{"formula": "bare non-crystalline InGaZnO4", "case": "O atom (in C2H5O; bonded to C, and to 2 Zn of the surface) of reacted Si(OEt)4 (split into C6H15O3Si (on O and Zn) and C2H5O (on Zn)), surface coverage 0.86 nm⁻²", "xc": "r2SCAN ΔSCF on r2SCAN+rVV10 geometries", "remark": "its lab check passed, but had no case like this; one small patch, and a learned potential made the glass; other products may be lower", "O 1s XPS binding energy referred to the vacuum level of the surface before adsorption and calibrated to a single measured peak [eV]": 536.99, "O 1s relative binding energy (substrate line set to zero) [eV]": 0.95, "O 1s CLS in the initial-state approximation, relative to the substrate peak [eV]": 0.13, "O 1s final-state shift vs. the substrate line [eV]": 0.82}
{"formula": "bare monoclinic ZrO2(-111)", "case": "surface Zr atom (bonded to 6 O and H, and to N of the adsorbate; 1.3 Å below the adsorbate-free surface's top heavy atom) beside the adsorbed product of the step SiMe3(NMe2) → SiMe3* + NMe2*, coverage 0.75 per nm²", "xc": "r2SCAN ΔSCF on r2SCAN+rVV10 geometries", "remark": "its lab check passed, but had no case like this; its calibration, in a metal, may not carry over; the product may have lower forms; less sure for a transition metal in a compound", "Zr 3d5/2 XPS binding energy referred to the vacuum level of the surface before adsorption and calibrated to a single measured peak [eV]": 186.57}